DFT results

Formula; Case; Theory; Remark; Log10 of the desorption rate constant in s⁻¹ (200 °C); Log10 of the desorption rate constant in s⁻¹ (300 °C); Log10 of the desorption rate constant in s⁻¹ (400 °C)
Al(acac)I2 adsorbed on Al/Co-terminated CoAl(110); acac: acetylacetonate; detailed balance with unit sticking on rev-vdW-DF2; "this method missed its lab check on binding energies; an adsorbate has partly split; some starts fell apart, so it may be short-lived"; -17.1; -11.0; -6.7
HCN adsorbed on Si-terminated hexagonal MoSi2(10-11); -; detailed balance with unit sticking on RPBE//rev-vdW-DF2; the same calculation in rev-vdW-DF2 missed its lab check on binding energies; 6.0; 8.0; 9.4
CH3C(CH3)NH adsorbed on W(110); -; detailed balance with unit sticking on rev-vdW-DF2; this method missed its lab check on binding energies; -5.6; -1.4; 1.5
cod adsorbed on Cu(111); cod: 1,5-cyclooctadiene; detailed balance with unit sticking on rev-vdW-DF2; this method missed its lab check on binding energies; 9.3; 10.5; 11.3
adsorbed SiFI₃ on the Ru/Si-terminated (110) surface of CsCl-type RuSi; -; detailed balance with unit sticking on rev-vdW-DF2; "this method missed its lab check on binding energies; some starts fell apart, so it may be short-lived"; 6.0; 7.9; 9.2
Sc(MeCp)3 adsorbed on Al/Sc-terminated Al3Sc(111); -; detailed balance with unit sticking on rev-vdW-DF2; this method missed its lab check on binding energies; 2.3; 5.2; 7.2
CH3 adsorbed on Si-terminated CoSi2(111); -; detailed balance with unit sticking on RPBE//rev-vdW-DF2; the same calculation in rev-vdW-DF2 missed its lab check on binding energies; -2.5; 0.7; 3.0
CH₃F on Al-terminated γ-TiAl(110); -; detailed balance with unit sticking on r2SCAN+rVV10//rev-vdW-DF2; "the same calculation in rev-vdW-DF2 missed its lab check on binding energies; the slab's lower magnetic state isn't used"; 11.6; 12.0; 12.3
adsorbed SiH₃N(CH₃)₂ on Si-terminated NiSi₂(111); -; detailed balance with unit sticking on optB88-vdW//rev-vdW-DF2; the same calculation in rev-vdW-DF2 missed its lab check on binding energies; 8.7; 10.3; 11.4
(CH₃)₃CNH₂ on Rh(111); -; detailed balance with unit sticking on rev-vdW-DF2; this method missed its lab check on binding energies; 2.5; 5.0; 6.7
adsorbed CH₃CCH on Si-terminated Mo₅Si₃(110); -; detailed balance with unit sticking on optB88-vdW//rev-vdW-DF2; the same calculation in rev-vdW-DF2 missed its lab check on binding energies; -9.0; -4.3; -1.1
SiCl3OCH3 adsorbed on Si-terminated TaSi2(10-12); -; detailed balance with unit sticking on rev-vdW-DF2; this method missed its lab check on binding energies; 12.1; 12.9; 13.4